Calculated properties

An O atom (of a hydroxyl; neighbours In at 2.17 Å (which has 6 O), In at 2.17 Å (6 O); H at 0.973 Å; 0.97 Å from the defect) at interstitial H (charge +1; as a hydroxyl; nearest metals In at 2.4 Å, In at 2.6 Å, Ga at 2.9 Å, Ga at 3.0 Å and Zn at 3.2 Å) in reduced-density amorphous InGaZnO4 (ρ = 5.24 g cm⁻³) (1 eV broadening, energy scale calibrated to ZnO's measured peak) was studied in LAK with a full core hole on r²SCAN geometries (remark: such values missed their lab check; a learned potential made the glass), where its onset of the O K-edge absorption (where the cross-section reaches 0.25 Mb) equals 533.38 eV, its centroid of the O K-edge absorption (over 528 to 548 eV) equals 538.98 eV, its peak energy of the O K-edge absorption (1st of 2 peaks) equals 535.4 eV and its peak energy of the O K-edge absorption (2nd of 2 peaks) equals 540.3 eV.

An O atom (neighbours Ga at 1.82 Å (which has 4 O), Ga at 1.92 Å (4 O), Zn at 1.99 Å (4 O)) in amorphous 1:3:2 indium-gallium-zinc oxide (defect-free, quenched sample 5, 1 eV broadening, energy scale calibrated to ZnO's measured peak) was studied in LAK with a full core hole on r²SCAN geometries (remark: such values missed their lab check; a learned potential made the glass), where its onset of the O K-edge absorption (where the cross-section reaches 0.25 Mb) equals 532.27 eV, its centroid of the O K-edge absorption (over 528 to 548 eV) equals 538.83 eV, its peak energy of the O K-edge absorption (1st of 3 peaks) equals 534.1 eV, its peak energy of the O K-edge absorption (2nd of 3 peaks) equals 537.9 eV and its peak energy of the O K-edge absorption (3rd of 3 peaks) equals 541.4 eV.

An O atom (neighbours Ga at 1.85 Å (which has 4 O), In at 2.10 Å (5 O), In at 2.18 Å (6 O); 3.98 Å from the defect) at an O vacancy (charge +2; the missing O was bonded to 3 Ga; nearest metals Ga at 2.0 Å, Ga at 2.2 Å, Ga at 2.3 Å, Ga at 3.2 Å and In at 3.5 Å) in amorphous In-Ga-O with In:Ga = 1:1 (1 eV broadening, energy scale calibrated to ZnO's measured peak) was studied in r²SCAN with a full core hole (remark: such values missed their lab check; a learned potential made the glass), where its onset of the O K-edge absorption (where the cross-section reaches 0.25 Mb) equals 531.49 eV, its centroid of the O K-edge absorption (over 528 to 548 eV) equals 538.37 eV, its peak energy of the O K-edge absorption (1st of 3 peaks) equals 532.9 eV, its peak energy of the O K-edge absorption (2nd of 3 peaks) equals 537.5 eV and its peak energy of the O K-edge absorption (3rd of 3 peaks) equals 544.3 eV.

Within LAK with a full core hole on r²SCAN geometries, an O atom (neighbours Ga at 1.98 Å (which has 4 O), In at 2.15 Å (5 O), In at 2.22 Å (5 O), In at 2.27 Å (5 O); 2.7 Å from the defect) at an O vacancy (charge 0; the missing O was bonded to 4 In; nearest metals In at 1.5 Å, In at 2.2 Å, In at 2.2 Å, In at 2.5 Å and In at 3.7 Å) in amorphous In-Ga-O with In:Ga = 3:1 (1 eV broadening, energy scale calibrated to ZnO's measured peak) (remark: such values missed their lab check; a learned potential made the glass) is found to have an onset of the O K-edge absorption (where the cross-section reaches 0.25 Mb) of 531.37 eV, a centroid of the O K-edge absorption (over 528 to 548 eV) of 538.19 eV, a peak energy of the O K-edge absorption (1st of 2 peaks) of 533.3 eV and a peak energy of the O K-edge absorption (2nd of 2 peaks) of 536.3 eV.

Within r²SCAN with half a core hole, an O atom (neighbours Zn at 1.92 Å (which has 4 O), In at 2.04 Å (5 O), In at 2.07 Å (6 O), Ga at 2.33 Å (5 O)) in amorphous 2:1:1 indium-gallium-zinc oxide (defect-free, quenched sample 6, 1 eV broadening, energy scale calibrated to ZnO's measured peak) (remark: such values missed their lab check; a learned potential made the glass) is found to have an onset of the O K-edge absorption (where the cross-section reaches 0.25 Mb) of 531.98 eV, a centroid of the O K-edge absorption (over 528 to 548 eV) of 539.00 eV, a peak energy of the O K-edge absorption (1st of 4 peaks) of 533.6 eV, a peak energy of the O K-edge absorption (2nd of 4 peaks) of 535.2 eV, a peak energy of the O K-edge absorption (3rd of 4 peaks) of 539.7 eV and a peak energy of the O K-edge absorption (4th of 4 peaks) of 546.4 eV.

Within r²SCAN with a full core hole, an O atom (neighbours Ga at 1.87 Å (which has 4 O), Ga at 1.87 Å (4 O), Ga at 1.92 Å (4 O)) in amorphous In-Ga-Zn oxide (In:Ga:Zn = 2:3:1) (defect-free, quenched sample 8, 1 eV broadening, energy scale calibrated to ZnO's measured peak) (remark: such values missed their lab check; a learned potential made the glass) is found to have an onset of the O K-edge absorption (where the cross-section reaches 0.25 Mb) of 533.12 eV, a centroid of the O K-edge absorption (over 528 to 548 eV) of 538.84 eV, a peak energy of the O K-edge absorption (1st of 3 peaks) of 535.7 eV, a peak energy of the O K-edge absorption (2nd of 3 peaks) of 540.1 eV and a peak energy of the O K-edge absorption (3rd of 3 peaks) of 542.5 eV.

Within r²SCAN with a full core hole, the O atom (of those within 4 Å) whose 1s level changes most at an O vacancy (charge 0) in amorphous Ga-Zn-O with Ga:Zn = 1:2 (remark: such values missed their lab check; a learned potential made the glass; some sites include a lasting rearrangement of the glass) is found to have an onset of the O K-edge absorption (where the cross-section reaches 0.25 Mb, with 1 eV broadening, calibrated to ZnO's measured peak, mean over the 5 sites where it's bonded to 1 Ga and 3 Zn) of 531.80 eV, an onset of the O K-edge absorption (where the cross-section reaches 0.25 Mb, with 1 eV broadening, calibrated to ZnO's measured peak, mean over the 8 sites where it's bonded to 4 Zn) of 531.86 eV, a centroid of the O K-edge absorption (over 528 to 548 eV, with 1 eV broadening, calibrated to ZnO's measured peak, mean over 28 sites) of 538.66 eV, a centroid of the O K-edge absorption (over 528 to 548 eV, with 1 eV broadening, calibrated to ZnO's measured peak, lowest of 28 sites) of 538.28 eV, a centroid of the O K-edge absorption (over 528 to 548 eV, with 1 eV broadening, calibrated to ZnO's measured peak, highest of 28 sites) of 539.09 eV and a scatter (1σ) of the centroid of the O K-edge absorption (over 28 sites) of 0.19 eV.

An O atom (of a hydroxyl; neighbours Ga at 1.96 Å (which has 5 O), Ga at 1.97 Å (5 O); H at 1.005 Å; 1.01 Å from the defect) at interstitial H (charge +1; as a hydroxyl; nearest metals Ga at 2.3 Å, Ga at 2.4 Å, Ga at 2.5 Å, Ga at 2.6 Å and Ga at 3.4 Å) in amorphous Ga-Zn oxide (Ga:Zn = 5:1) (1 eV broadening, energy scale calibrated to ZnO's measured peak) was studied in LAK with a full core hole on r²SCAN geometries (remark: such values missed their lab check; a learned potential made the glass; includes a lasting rearrangement of the glass), where its onset of the O K-edge absorption (where the cross-section reaches 0.25 Mb) equals 533.67 eV, its centroid of the O K-edge absorption (over 528 to 548 eV) equals 539.85 eV, its peak energy of the O K-edge absorption (1st of 4 peaks) equals 535.3 eV, its peak energy of the O K-edge absorption (2nd of 4 peaks) equals 537.2 eV, its peak energy of the O K-edge absorption (3rd of 4 peaks) equals 539.6 eV and its peak energy of the O K-edge absorption (4th of 4 peaks) equals 543.2 eV.